Relaxed structures from a DFT study of interstitial C near the interface of nitrided SiO2 on the polar faces of 4H-SiC

They can include metastable forms and reference structures, such as a clean host or a free molecule. Learned potentials proposed many of the starting structures, and made any amorphous part.

A periodic cell (C84H3N13O62Si122, charge +1, net moment 1 μB), relaxed in r2SCAN:
284
Lattice="11.0972 0 0 -0.4268 11.089 0 -0.4669 -0.38 26.8402" pbc="T T T"
C 7.909 0.694 0.694
C 2.002 2.064 0.739
C 3.25 7.284 0.715
C 0.168 7.939 0.705
C 10.084 2.924 0.814
C 6.307 6.516 0.766
C 1.172 5.053 0.871
N 8.331 8.788 0.918
N 5.372 9.562 0.899
N 10.495 10.976 0.908
N 4.973 1.379 0.955
N 7.064 3.597 0.983
N 4.16 4.283 0.986
N 9.216 5.821 1.023
N 2.417 10.249 0.958
Si 4.991 7.846 1.309
Si 10.006 9.28 1.323
Si 7.054 9.985 1.341
Si 1.551 0.326 1.383
Si 9.694 1.136 1.381
Si 6.625 1.912 1.436
Si 3.728 2.592 1.398
Si 0.73 3.331 1.446
Si 2.907 5.511 1.444
Si 8.012 7.07 1.43
Si 1.96 8.546 1.353
Si 4.105 10.755 1.395
Si 8.744 4.135 1.457
Si 5.808 4.777 1.45
Si -0.193 6.246 1.491
C 4.966 7.768 3.22
C 1.965 8.493 3.245
C 10.099 9.237 3.228
C 7.097 10.018 3.237
C 1.548 0.376 3.266
C 9.657 1.129 3.257
C 6.675 1.861 3.298
C 3.686 2.591 3.285
C 0.716 3.33 3.307
C 8.805 4.082 3.318
C 5.83 4.825 3.315
C 2.853 5.559 3.308
C -0.146 6.282 3.336
C 7.953 7.052 3.299
C 4.114 10.73 3.275
Si 6.245 0.136 3.92
Si 3.261 0.867 3.917
Si 0.278 1.603 3.916
Si 8.38 2.354 3.928
Si 5.395 3.095 3.937
Si 2.426 3.827 3.935
Si 10.522 4.558 3.946
Si 7.531 5.324 3.944
Si 4.556 6.058 3.924
Si 1.566 6.783 3.928
Si 9.665 7.533 3.928
Si 6.671 8.285 3.897
Si 3.684 9.001 3.888
Si 0.698 9.734 3.896
Si 8.813 10.478 3.884
C 6.257 0.133 5.81
C 3.272 0.869 5.806
C 0.285 1.603 5.799
C 8.395 2.347 5.81
C 5.412 3.093 5.815
C 2.429 3.83 5.813
C 10.532 4.564 5.819
C 7.54 5.319 5.82
C 4.562 6.058 5.808
C 1.571 6.787 5.813
C 9.672 7.533 5.809
C 6.677 8.275 5.795
C 3.694 8.999 5.791
C 0.711 9.732 5.789
C 8.82 10.474 5.779
Si 1.567 0.365 6.42
Si 9.676 1.105 6.418
Si 6.689 1.857 6.441
Si 3.709 2.597 6.433
Si 0.72 3.331 6.429
Si 8.818 4.081 6.429
Si 5.835 4.822 6.443
Si 2.86 5.559 6.433
Si -0.142 6.3 6.428
Si 7.964 7.044 6.439
Si 4.977 7.778 6.438
Si 1.992 8.508 6.44
Si 10.104 9.252 6.432
Si 7.112 9.992 6.431
Si 4.123 10.724 6.436
C 1.578 0.36 8.297
C 9.684 1.1 8.292
C 6.698 1.859 8.325
C 3.724 2.599 8.307
C 0.729 3.332 8.305
C 8.82 4.085 8.295
C 5.841 4.819 8.326
C 2.871 5.558 8.308
C -0.14 6.304 8.301
C 7.975 7.042 8.326
C 4.985 7.774 8.325
C 1.999 8.507 8.335
C 10.114 9.256 8.322
C 7.12 9.99 8.319
C 4.131 10.722 8.328
Si 2.028 2.074 8.907
Si 10.088 2.835 8.884
Si 1.158 5.09 8.905
Si 9.262 5.802 8.947
Si -0.12 -0.11 8.953
Si 7.981 0.625 8.951
Si 4.99 1.362 8.957
Si 7.125 3.59 8.951
Si 4.138 4.323 8.963
Si 6.267 6.544 8.959
Si 3.282 7.275 8.972
Si 0.288 8.017 8.967
Si 8.408 8.768 8.957
Si 5.414 9.492 8.963
Si 2.424 10.231 8.974
C 10.089 2.834 10.73
C 7.992 0.63 10.844
C 2.047 2.063 10.767
C 7.14 3.595 10.842
C 1.167 5.101 10.764
C 9.272 5.799 10.844
C 8.421 8.777 10.849
C -0.103 -0.101 10.856
C 4.994 1.362 10.85
C 4.149 4.323 10.868
C 6.279 6.544 10.85
C 3.283 7.266 10.875
C 0.284 8.012 10.873
C 5.418 9.482 10.861
C 2.427 10.225 10.885
Si 0.735 3.33 11.169
Si 9.715 1.141 11.448
Si 8.868 4.063 11.448
Si 1.596 0.39 11.525
Si 6.704 1.869 11.453
Si 3.707 2.596 11.48
Si 5.869 4.821 11.487
Si 2.849 5.535 11.5
Si -0.12 6.27 11.497
Si 7.994 7.046 11.451
Si 4.991 7.749 11.504
Si 1.99 8.489 11.503
Si 10.128 9.277 11.492
Si 7.126 9.996 11.469
Si 4.145 10.723 11.483
C 0.745 3.322 12.893
C 9.739 1.169 13.342
C 6.696 1.882 13.32
C 8.011 7.058 13.316
C 3.7 2.609 13.39
C 8.91 4.052 13.365
C 5.915 4.834 13.398
C 2.837 5.496 13.434
C -0.124 6.245 13.444
C 4.983 7.721 13.422
C 1.983 8.476 13.388
C 10.136 9.308 13.403
C 7.129 10.005 13.355
C 4.153 10.71 13.376
C 1.61 0.412 13.525
Si 0.37 1.835 13.92
Si 8.421 2.361 13.924
Si 2.224 3.733 13.908
Si -0.366 4.378 13.913
Si 7.672 5.331 13.935
Si 3.701 8.977 13.941
Si 8.828 10.549 13.948
Si 6.279 0.156 13.959
Si 3.356 0.888 14.037
Si 5.438 3.132 13.991
Si 9.693 7.579 13.965
Si 6.712 8.262 13.985
Si 4.563 5.966 14.056
Si 1.57 6.714 14.077
Si 0.746 9.735 14.096
C 0.742 3.301 15.215
H 6.722 8.256 15.467
O 8.424 2.206 15.565
O 7.958 5.457 15.554
O 3.517 8.921 15.566
O 8.6 10.739 15.586
N 6.353 0.412 15.707
O 3.691 0.978 15.662
O 4.575 5.699 15.701
N 9.538 7.771 15.681
N 5.417 3.121 15.752
N 1.623 6.747 15.85
N 0.79 9.4 15.85
Si 7.979 0.764 16.183
Si 5.122 1.48 16.294
H 0.725 3.278 16.304
Si 2.179 8.36 16.29
Si 8.999 6.324 16.438
Si 5.051 4.516 16.724
O 10.354 5.438 16.735
Si -0.583 8.764 16.708
Si 0.621 6.236 17.189
O 6.157 5.192 17.716
O 0.071 7.683 17.745
O 8.039 0.896 17.764
O 3.964 3.957 17.834
O 8.243 6.807 17.756
O 2.723 8.138 17.79
O 9.774 9.695 17.819
O 5.036 1.556 17.918
Si 6.877 6.401 18.498
O 1.149 5.631 18.629
O 5.94 7.724 18.615
O 2.572 1.923 18.719
Si 4.039 2.588 18.701
O 0.295 0.684 18.846
O 2.034 10.288 18.924
Si 7.676 0.424 19.241
Si 2.527 8.773 19.241
Si 10.043 10.479 19.192
Si 1.848 0.642 19.321
O 6.075 10.396 19.266
Si 5.564 8.896 19.662
O 9.048 -0.21 19.827
O 7.413 5.928 19.945
Si 0.692 6.39 20.026
O 3.977 8.888 19.959
O 7.426 1.767 20.109
O 10.14 6.304 20.116
O 1.517 7.816 20.092
O 4.531 2.748 20.227
O -0.288 9.767 20.478
Si 8.794 5.615 20.726
O 8.891 3.978 20.797
O 1.885 0.639 20.957
O 6.338 8.508 21.032
Si 7.866 2.82 21.263
O 1.139 5.658 21.412
Si 0.408 10.696 21.632
Si 5.085 2.63 21.731
O 6.485 3.457 21.821
O -0.395 0.518 22.163
O 5.486 1.121 22.199
O 8.57 6.171 22.222
O 7.631 10.517 22.185
Si 6.648 9.238 22.41
O 8.599 1.96 22.463
Si 9.18 0.484 22.564
O 3.966 3.116 22.768
O 1.138 9.938 22.851
Si 1.243 5.76 23.015
O 5.302 9.783 23.097
O 7.394 8.242 23.4
Si 5.274 0.183 23.49
Si 7.723 6.661 23.482
O 2.276 6.918 23.468
O 1.814 4.357 23.554
O 6.365 5.799 23.65
O 3.716 0.176 23.834
O -0.148 6.046 23.776
Si 3.178 3.677 24.05
O 9.545 -0.328 24.147
Si 1.998 10.362 24.171
O 4.537 7.356 24.693
O 6.191 0.639 24.784
O 4.194 4.711 24.765
Si 5.27 5.913 24.828
O 8.599 6.577 24.816
Si 2.934 7.521 24.805
O 2.501 9.055 24.941
O 1.504 0.162 25.142
O 2.67 2.543 25.092
Si 10.055 6.003 25.125
C 8.42 10.544 25.115
O -0.036 2.179 25.221
O 8.364 2.046 25.293
O 9.803 4.409 25.447
Si 7.5 0.719 25.726
Si 1.44 1.678 25.713
Si 9.711 2.842 25.837
O 2.498 6.694 26.136
O -0.335 7.094 26.142
O 6.1 5.9 26.207
H 0.751 4.683 26.619

A periodic cell (C84H3N13O62Si122, charge +2), relaxed in r2SCAN:
284
Lattice="11.0972 0 0 -0.4268 11.089 0 -0.4669 -0.38 26.8402" pbc="T T T"
C 7.963 0.643 0.639
C 2.03 2.034 0.733
C 3.277 7.265 0.705
C 0.19 7.91 0.703
C 10.102 2.889 0.781
C 6.33 6.494 0.765
N 5 1.351 0.933
C 1.192 5.028 0.854
N 8.362 8.764 0.9
N 5.398 9.534 0.887
N 2.442 10.22 0.944
N 10.527 10.943 0.903
N 7.09 3.569 0.953
N 4.183 4.257 0.975
N 9.241 5.796 1.007
Si 5.014 7.82 1.311
Si 1.984 8.52 1.349
Si 10.037 9.252 1.337
Si 7.078 9.947 1.334
Si 1.578 0.296 1.381
Si 9.734 1.104 1.37
Si 6.65 1.886 1.404
Si 3.754 2.567 1.391
Si 0.752 3.304 1.429
Si 8.769 4.109 1.438
Si 5.831 4.751 1.44
Si 2.929 5.487 1.43
Si 8.038 7.042 1.425
Si 4.128 10.727 1.387
Si -0.17 6.22 1.488
C 9.678 1.107 3.243
C 4.986 7.746 3.216
C 1.984 8.472 3.239
C 10.12 9.214 3.231
C 7.12 9.996 3.225
C 1.571 0.353 3.261
C 6.703 1.832 3.269
C 3.709 2.567 3.274
C 0.734 3.307 3.291
C 8.826 4.059 3.3
C 5.853 4.801 3.302
C 2.872 5.538 3.294
C -0.126 6.26 3.329
C 7.975 7.031 3.291
C 4.135 10.708 3.264
Si 6.265 0.114 3.909
Si 3.282 0.846 3.912
Si 0.3 1.582 3.907
Si 8.402 2.332 3.915
Si 5.418 3.071 3.923
Si 2.446 3.806 3.924
Si 10.541 4.536 3.937
Si 7.552 5.302 3.934
Si 4.575 6.035 3.917
Si 1.586 6.761 3.923
Si 9.685 7.51 3.927
Si 6.691 8.262 3.892
Si 3.703 8.98 3.884
Si 0.72 9.713 3.895
Si 8.833 10.458 3.88
C 6.273 0.117 5.799
C 3.289 0.853 5.799
C 0.301 1.587 5.791
C 8.411 2.331 5.798
C 5.43 3.074 5.803
C 2.444 3.814 5.803
C 10.547 4.546 5.811
C 7.557 5.302 5.811
C 4.578 6.04 5.801
C 1.587 6.77 5.808
C 9.687 7.516 5.805
C 6.693 8.258 5.788
C 3.71 8.983 5.786
C 0.727 9.716 5.786
C 8.835 10.459 5.773
Si 1.583 0.35 6.415
Si 9.691 1.091 6.411
Si 6.705 1.841 6.434
Si 3.725 2.581 6.426
Si 0.736 3.316 6.423
Si 8.833 4.065 6.422
Si 5.851 4.805 6.436
Si 2.875 5.543 6.428
Si -0.127 6.283 6.424
Si 7.979 7.027 6.434
Si 4.992 7.762 6.433
Si 2.008 8.493 6.437
Si 10.119 9.237 6.428
Si 7.127 9.977 6.425
Si 4.139 10.709 6.431
C 1.59 0.35 8.293
C 9.694 1.09 8.286
C 6.709 1.848 8.319
C 3.736 2.589 8.302
C 0.741 3.322 8.3
C 8.831 4.074 8.291
C 5.851 4.808 8.322
C 2.881 5.548 8.305
C -0.129 6.293 8.297
C 7.985 7.029 8.322
C 4.995 7.762 8.322
C 2.01 8.497 8.332
C 10.124 9.245 8.317
C 7.13 9.979 8.314
C 4.143 10.713 8.324
Si -0.11 -0.119 8.945
Si 7.991 0.616 8.945
Si 2.039 2.066 8.902
Si 10.099 2.826 8.878
Si 7.135 3.579 8.948
Si 1.168 5.081 8.903
Si 9.272 5.791 8.943
Si 8.417 8.758 8.95
Si 5.001 1.353 8.953
Si 4.148 4.314 8.961
Si 6.276 6.534 8.956
Si 3.291 7.266 8.971
Si 0.299 8.006 8.961
Si 5.424 9.481 8.959
Si 2.435 10.221 8.97
C 10.097 2.83 10.727
C -0.097 -0.106 10.849
C 7.997 0.625 10.841
C 2.054 2.06 10.765
C 7.146 3.589 10.843
C 1.173 5.098 10.765
C 9.278 5.793 10.844
C 8.425 8.77 10.843
C 5.001 1.358 10.851
C 4.153 4.321 10.871
C 6.282 6.539 10.852
C 3.286 7.263 10.88
C 0.292 8.006 10.868
C 5.422 9.476 10.86
C 2.434 10.221 10.886
Si 0.742 3.327 11.168
Si 9.722 1.138 11.438
Si 8.874 4.058 11.446
Si 7.998 7.041 11.447
Si 1.601 0.388 11.517
Si 6.71 1.864 11.453
Si 3.713 2.594 11.479
Si 5.873 4.816 11.487
Si 2.852 5.534 11.505
Si -0.114 6.268 11.497
Si 4.994 7.746 11.506
Si 1.992 8.489 11.506
Si 10.134 9.269 11.475
Si 7.129 9.991 11.46
Si 4.152 10.719 11.48
C 0.749 3.326 12.894
C 9.744 1.167 13.334
C 6.701 1.879 13.33
C 8.01 7.056 13.316
C 3.704 2.611 13.396
C 8.913 4.05 13.37
C 5.915 4.833 13.402
C 2.833 5.503 13.45
C 4.978 7.724 13.434
C 1.975 8.486 13.4
C 10.138 9.303 13.383
C 7.131 10.003 13.351
C 4.159 10.71 13.379
C 1.611 0.418 13.521
C -0.122 6.25 13.457
Si 0.372 1.838 13.917
Si 8.429 2.358 13.923
Si 2.224 3.736 13.912
Si -0.364 4.381 13.914
Si 7.671 5.329 13.933
Si 8.839 10.539 13.912
Si 6.285 0.152 13.96
Si 3.359 0.889 14.031
Si 5.441 3.132 13.995
Si 9.69 7.584 13.961
Si 6.712 8.26 13.984
Si 3.694 8.984 13.95
Si 4.563 5.967 14.061
Si 1.568 6.73 14.095
Si 0.728 9.752 14.091
C 0.739 3.304 15.218
H 6.725 8.26 15.467
O 8.449 2.179 15.572
O 7.95 5.455 15.558
O 3.48 8.961 15.578
O 8.643 10.698 15.561
N 6.377 0.403 15.731
O 3.702 0.972 15.658
O 4.574 5.695 15.711
N 9.511 7.795 15.682
N 5.427 3.117 15.766
N 1.604 6.807 15.879
N 0.726 9.461 15.867
Si 8.024 0.722 16.148
Si 5.125 1.476 16.293
H 0.72 3.284 16.307
Si 2.129 8.435 16.302
Si 8.978 6.342 16.433
Si 5.044 4.513 16.731
Si 10.445 8.811 16.718
O 10.339 5.477 16.762
Si 0.591 6.301 17.207
O 8.231 0.737 17.742
O 6.129 5.206 17.748
O 8.207 6.835 17.741
O 3.954 3.945 17.838
O 0.022 7.748 17.762
O 2.646 8.308 17.822
O 4.993 1.53 17.923
O 9.653 9.698 17.907
Si 6.83 6.459 18.472
O 5.881 7.783 18.546
O 1.13 5.712 18.648
Si 4.004 2.581 18.705
O 2.507 1.97 18.775
O 0.213 0.729 18.852
Si 7.56 0.523 19.146
O 1.982 10.389 19.151
O 6.068 10.432 19.23
Si 10.011 10.517 19.218
Si 2.485 8.856 19.306
Si 1.747 0.743 19.429
Si 5.533 8.924 19.626
O 7.256 1.941 19.807
O 7.354 6.11 19.962
Si 0.668 6.455 20.047
O 3.965 8.941 19.977
O 8.999 0.014 20.059
O 10.113 6.437 20.117
O 1.486 7.884 20.142
O 4.488 2.71 20.236
O 8.828 4.088 20.518
O -0.39 9.817 20.521
Si 8.76 5.722 20.661
Si 7.806 2.944 20.983
O 6.379 8.579 20.96
O 1.594 0.814 21.06
O 1.101 5.681 21.409
Si 5.102 2.635 21.718
O 6.482 3.507 21.708
Si 0.305 10.707 21.74
Si 9.048 0.407 21.788
O 8.635 1.93 21.949
O 5.568 1.136 22.18
O 8.565 6.089 22.217
O 10.492 0.226 22.439
Si 6.576 9.18 22.418
O 7.578 10.477 22.411
O 4.026 3.106 22.792
O 1.204 9.945 22.824
Si 1.246 5.747 23.015
O 5.201 9.739 23.024
Si 5.299 0.168 23.446
O 7.26 8.116 23.366
O 1.848 4.339 23.509
Si 7.703 6.565 23.474
O 2.264 6.918 23.465
O 6.384 5.655 23.671
O 3.745 0.235 23.802
O -0.143 5.997 23.788
Si 3.193 3.659 24.053
Si 2.062 10.371 24.154
O 4.57 7.304 24.629
O 6.272 0.525 24.734
O 4.184 4.684 24.806
Si 5.282 5.86 24.834
O 8.609 6.572 24.791
Si 2.974 7.513 24.78
O 9.29 9.621 24.822
O 2.61 9.069 24.89
O 1.543 0.135 25.128
O 2.7 2.519 25.084
Si 10.05 5.962 25.129
C 8.436 10.302 25.057
O 8.485 1.894 25.18
O 0.03 2.18 25.203
O 9.763 4.361 25.414
Si 7.552 0.67 25.68
Si 1.482 1.651 25.714
Si 9.755 2.791 25.802
O 2.525 6.715 26.12
O -0.337 7.058 26.14
O 6.12 5.893 26.204
H 0.768 4.664 26.601

A periodic cell (C84H3N13O62Si122), relaxed in r2SCAN:
284
Lattice="11.0972 0 0 -0.4268 11.089 0 -0.4669 -0.38 26.8402" pbc="T T T"
C 7.922 0.696 0.696
C 2.014 2.062 0.748
C 3.259 7.283 0.714
C 0.175 7.935 0.705
C 10.097 2.92 0.817
C 6.316 6.514 0.77
C 1.183 5.051 0.876
N 8.342 8.783 0.933
N 5.382 9.561 0.904
N 10.518 10.973 0.938
N 4.983 1.377 0.962
N 7.074 3.598 0.992
N 4.171 4.28 0.995
N 9.224 5.818 1.032
N 2.428 10.246 0.966
Si 5.002 7.846 1.304
Si 1.967 8.545 1.349
Si 10.018 9.283 1.316
Si 7.071 9.992 1.331
Si 1.556 0.323 1.387
Si 9.705 1.127 1.375
Si 6.644 1.905 1.426
Si 3.738 2.588 1.399
Si 0.738 3.326 1.445
Si 2.917 5.509 1.442
Si 8.023 7.071 1.432
Si 4.115 10.754 1.394
Si 8.756 4.13 1.454
Si 5.82 4.775 1.453
Si -0.184 6.244 1.489
C 4.975 7.766 3.221
C 1.973 8.492 3.248
C 10.108 9.233 3.233
C 7.107 10.016 3.239
C 1.562 0.375 3.275
C 9.667 1.128 3.262
C 6.683 1.86 3.298
C 3.696 2.589 3.29
C 0.725 3.328 3.312
C 8.814 4.08 3.321
C 5.838 4.824 3.321
C 2.861 5.558 3.311
C -0.138 6.279 3.339
C 7.961 7.049 3.305
C 4.124 10.729 3.279
Si 6.255 0.135 3.917
Si 3.271 0.866 3.919
Si 0.287 1.6 3.916
Si 8.389 2.35 3.926
Si 5.405 3.092 3.936
Si 2.434 3.825 3.934
Si 10.53 4.555 3.944
Si 7.54 5.322 3.944
Si 4.564 6.057 3.923
Si 1.573 6.781 3.926
Si 9.674 7.532 3.927
Si 6.68 8.285 3.894
Si 3.692 8.999 3.886
Si 0.706 9.733 3.895
Si 8.822 10.476 3.882
C 6.265 0.132 5.812
C 3.281 0.868 5.811
C 0.293 1.602 5.803
C 8.402 2.345 5.813
C 5.42 3.092 5.818
C 2.436 3.829 5.816
C 10.539 4.562 5.822
C 7.547 5.317 5.823
C 4.569 6.057 5.811
C 1.578 6.785 5.816
C 9.678 7.531 5.812
C 6.684 8.273 5.797
C 3.701 8.998 5.793
C 0.718 9.731 5.793
C 8.827 10.472 5.782
Si 1.574 0.364 6.42
Si 9.683 1.104 6.417
Si 6.696 1.855 6.441
Si 3.716 2.596 6.433
Si 0.727 3.33 6.429
Si 8.825 4.079 6.428
Si 5.842 4.821 6.442
Si 2.866 5.558 6.432
Si -0.136 6.298 6.428
Si 7.971 7.043 6.438
Si 4.984 7.777 6.437
Si 1.999 8.507 6.439
Si 10.11 9.251 6.432
Si 7.119 9.991 6.429
Si 4.131 10.723 6.435
C 1.583 0.359 8.299
C 9.689 1.099 8.294
C 6.703 1.858 8.326
C 3.729 2.598 8.309
C 0.735 3.331 8.307
C 8.826 4.085 8.297
C 5.846 4.818 8.328
C 2.876 5.557 8.31
C -0.134 6.303 8.303
C 7.98 7.041 8.328
C 4.99 7.773 8.327
C 2.005 8.506 8.337
C 10.119 9.255 8.323
C 7.125 9.989 8.32
C 4.137 10.721 8.33
Si 2.033 2.073 8.908
Si 10.094 2.834 8.884
Si 1.163 5.09 8.906
Si 9.267 5.801 8.947
Si -0.115 -0.111 8.953
Si 7.986 0.624 8.951
Si 4.995 1.361 8.957
Si 7.13 3.589 8.951
Si 4.143 4.322 8.964
Si 6.272 6.543 8.96
Si 3.287 7.274 8.972
Si 0.293 8.016 8.967
Si 8.413 8.768 8.957
Si 5.419 9.491 8.964
Si 2.429 10.23 8.974
C 10.093 2.833 10.731
C 7.995 0.63 10.845
C 2.051 2.062 10.768
C 7.144 3.594 10.842
C 1.171 5.101 10.766
C 9.277 5.799 10.845
C 8.424 8.776 10.85
C -0.1 -0.102 10.856
C 4.997 1.361 10.851
C 4.153 4.323 10.87
C 6.283 6.543 10.852
C 3.287 7.265 10.877
C 0.288 8.012 10.874
C 5.421 9.481 10.862
C 2.431 10.224 10.886
Si 0.739 3.329 11.171
Si 9.719 1.14 11.448
Si 8.872 4.064 11.449
Si 1.599 0.389 11.526
Si 6.707 1.869 11.453
Si 3.711 2.596 11.481
Si 5.873 4.82 11.49
Si 2.853 5.534 11.503
Si -0.116 6.27 11.5
Si 7.998 7.046 11.453
Si 4.995 7.748 11.506
Si 1.994 8.488 11.505
Si 10.131 9.276 11.494
Si 7.129 9.995 11.47
Si 4.149 10.722 11.483
C 0.747 3.322 12.895
C 9.742 1.168 13.34
C 6.697 1.883 13.318
C 8.013 7.058 13.316
C 3.703 2.608 13.39
C 8.913 4.053 13.364
C 5.918 4.833 13.399
C 2.839 5.496 13.436
C -0.12 6.245 13.447
C 4.985 7.72 13.424
C 1.985 8.474 13.387
C 10.137 9.308 13.403
C 7.13 10.005 13.355
C 4.155 10.708 13.375
C 1.611 0.411 13.523
Si 0.372 1.834 13.92
Si 8.423 2.361 13.922
Si 2.226 3.732 13.909
Si -0.364 4.378 13.916
Si 7.674 5.331 13.937
Si 3.702 8.976 13.944
Si 6.279 0.157 13.96
Si 3.357 0.886 14.035
Si 5.44 3.132 13.996
Si 9.695 7.58 13.97
Si 6.715 8.262 13.986
Si 8.829 10.55 13.951
Si 4.566 5.964 14.062
Si 1.573 6.714 14.085
Si 0.747 9.732 14.098
C 0.744 3.3 15.216
H 6.724 8.257 15.468
O 8.424 2.209 15.558
O 7.959 5.458 15.553
O 3.517 8.916 15.568
O 8.595 10.744 15.584
N 6.349 0.415 15.701
O 3.688 0.976 15.656
O 4.575 5.694 15.703
N 9.536 7.775 15.681
N 5.415 3.12 15.754
N 0.791 9.397 15.844
N 1.627 6.747 15.855
Si 7.975 0.771 16.186
Si 5.115 1.479 16.299
H 0.728 3.275 16.305
Si 2.177 8.364 16.3
Si 8.993 6.33 16.444
Si 5.047 4.513 16.737
O 10.35 5.44 16.731
Si -0.582 8.769 16.713
Si 0.619 6.233 17.196
O 6.15 5.196 17.723
O 8.223 6.817 17.749
O 0.068 7.678 17.74
O 8.018 0.919 17.757
O 3.952 3.951 17.833
O 2.704 8.168 17.802
O 9.794 9.699 17.82
O 5.011 1.553 17.915
Si 6.858 6.419 18.506
O 1.144 5.631 18.632
O 5.904 7.729 18.603
O 2.536 1.92 18.696
Si 4.007 2.578 18.704
O 0.251 0.698 18.846
O 2 10.306 18.954
Si 7.639 0.411 19.228
O 6.01 10.409 19.193
Si 10.014 10.483 19.213
Si 1.798 0.662 19.343
Si 2.497 8.793 19.262
Si 5.538 8.915 19.649
O 8.984 -0.28 19.774
O 7.4 5.971 19.954
Si 0.676 6.388 20.034
O 3.952 8.887 19.967
O 7.384 1.748 20.087
O 10.127 6.293 20.107
O 1.485 7.821 20.091
O 4.483 2.728 20.23
O -0.313 9.813 20.511
O 8.861 3.955 20.687
Si 8.782 5.586 20.71
O 1.828 0.699 20.968
O 6.35 8.568 20.994
Si 7.859 2.799 21.235
O 1.134 5.656 21.414
Si 5.085 2.629 21.724
Si 0.344 10.767 21.683
O 6.469 3.473 21.758
O 10.671 0.592 22.222
O 5.483 1.127 22.201
O 8.581 6.062 22.233
O 7.679 10.536 22.182
O 8.575 2.004 22.442
Si 6.702 9.271 22.389
Si 9.17 0.533 22.812
O 3.979 3.131 22.771
O 1.167 9.986 22.834
Si 1.247 5.752 23.019
O 5.339 9.784 23.09
O 7.376 8.176 23.319
Si 5.313 0.179 23.496
Si 7.723 6.622 23.461
O 2.294 6.9 23.466
O 1.816 4.347 23.553
O 6.366 5.756 23.66
O -0.138 6.043 23.785
O 3.755 0.167 23.862
Si 3.184 3.676 24.052
Si 2.017 10.369 24.163
C 8.987 10.501 24.301
O 4.547 7.348 24.71
O 6.23 0.65 24.779
O 4.185 4.713 24.785
Si 5.277 5.902 24.833
O 8.591 6.556 24.807
Si 2.944 7.518 24.801
O 2.502 9.046 24.927
O 2.683 2.548 25.104
Si 10.05 5.998 25.121
O 1.543 0.159 25.164
O -0.015 2.177 25.23
O 8.381 2.036 25.302
O 8.167 10.47 25.304
O 9.816 4.402 25.458
Si 7.562 0.673 25.696
Si 1.457 1.673 25.716
Si 9.719 2.829 25.829
O 2.497 6.697 26.138
O 6.108 5.885 26.216
O -0.336 7.075 26.152
H 0.755 4.68 26.625
